Simulation summary

TiN (space group Fm-3m), randomly distributed N vacancies, concentration 6% on the nitrogen sublattice, 2.9 per 100 sites overall, frozen ions, orientationally averaged
functional: PBEsol + Kubo-Greenwood
remark: not checked against measurements
residual electrical resistivity: 42.5 micro-ohm cm
residual electrical resistivity normalized by defect concentration: 15 μΩ cm per % of sites

W (space group Im-3m), randomly distributed substitutional Si on W sites, c = 12.0/100 per lattice site, no phonons, direction-averaged
functional: LDA + Kubo-Greenwood on PBEsol geometries
remark: not checked against measurements; spin-orbit coupling, which is left out, would probably raise it
residual electrical resistivity: 114 micro-ohm cm
residual electrical resistivity normalized by defect concentration: 9.5 μΩ cm per % of sites

Pd2Si (space group P-62m), randomly distributed Pd vacancies, concentration 18% on the palladium sublattice, 12.2 per 100 sites overall, frozen ions, orientationally averaged
functional: r2SCAN + Kubo-Greenwood on PBEsol geometries
remark: not checked against measurements; part may come from the host's own distortion; a cell changed shape, which a film might not allow
residual electrical resistivity: 57.2 micro-ohm cm
residual electrical resistivity normalized by defect concentration: 4.7 μΩ cm per % of sites

Mo65C35 (amorphous), melt-quenched, static structure
functional: r2SCAN + Kubo-Greenwood on PBEsol geometries
remark: this method missed its lab check on glasses; some light atoms bonded to each other; a learned potential made the glass
residual electrical resistivity: 139 micro-ohm cm

Mo (space group Im-3m), randomly placed interstitial N atoms, 3.0 per 100 lattice sites, atoms at rest, averaged over directions
functional: LDA + Kubo-Greenwood on PBEsol geometries
remark: not checked against measurements
residual electrical resistivity: 19.0 micro-ohm cm
residual electrical resistivity normalized by defect concentration: 6.3 μΩ cm per % of sites

TiAl (space group P4/mmm), randomly distributed substitutional Ti on Al sites, concentration 12% on the aluminum sublattice, 5.9 per 100 sites overall, frozen ions, orientationally averaged
functional: PBEsol + Kubo-Greenwood
remark: not checked against measurements
residual electrical resistivity: 87.2 micro-ohm cm
residual electrical resistivity normalized by defect concentration: 15 μΩ cm per % of sites

IrSi (space group Pnma), randomly placed Si atoms on Ir sites, 12.0 per 100 lattice sites, or 24% of the Ir sites, atoms at rest, averaged over directions
functional: PBEsol + Kubo-Greenwood
remark: not checked against measurements; the true value may be far higher, owing to localization; part may come from the host's own distortion; a cell changed shape, which a film might not allow
residual electrical resistivity: 398 micro-ohm cm
residual electrical resistivity normalized by defect concentration: 33 μΩ cm per % of sites

Cu (space group Fm-3m), randomly distributed substitutional Cl on Cu sites, c = 2.9/100 per lattice site, no phonons, direction-averaged
functional: LDA + Kubo-Greenwood on PBEsol geometries
remark: not checked against measurements
residual electrical resistivity: 20.4 micro-ohm cm
residual electrical resistivity normalized by defect concentration: 7.1 μΩ cm per % of sites